compound; case; functional; remark; length of the breaking Al-I bond in the transition state [Å]; magnitude of the imaginary vibrational wavenumber at the saddle point, slab kept rigid [1/cm]; net charge on the adsorbate at the saddle point (Bader partitioning) [e]; ZPE(TS) − ZPE(reactant state) [eV]
reaction AlI3* → AlI2* + I* on Al-terminated θ-CuAl2(001) precovered with 2.2 acac per nm²; 1.83 nm² cell, acac: acetylacetonate; rev-vdW-DF2; "the layer has a lower arrangement that the search missed; the surface itself rearranges; the layer rearranges into a higher form than its reference, and a lower one may exist"; 3.14; 49; -1.15; -0.02
the reaction AlI3* → AlI2* + I* on Al-terminated Al3Ta(110) precovered with 8.6 Cl per nm²; 1.4 nm² cell; rev-vdW-DF2; "the layer has a lower arrangement that the search missed; the surface itself rearranges; counts from the reactant's rearranged layer; may include a further rebuilding of the surface"; 3.77; 22; 0.48; -0.01
reaction AlI3* → AlI2* + I* on Al/Ir-terminated IrAl(110) precovered with 4.9 I per nm²; 1.02 nm² cell; rev-vdW-DF2; -; 3.10; 30; 0.09; -0.01